Simulation summary

Formula  Symmetry  Case  Theory  Remark  Substitutional energy [eV]
SnGe3Te4  Pm  B substituting for Ge (site 2 of 3), 1 in 12  PET-OMat-S (machine-learned potential)  doubtful: it includes the strain energy of another functional's geometry  2.44
hexagonal BiZr2As  P63/mmc, No. 194  Mg-for-Bi substitution, 1 in every 8 substituted  SevenNet-l3i5 (machine-learned potential)  -  1.99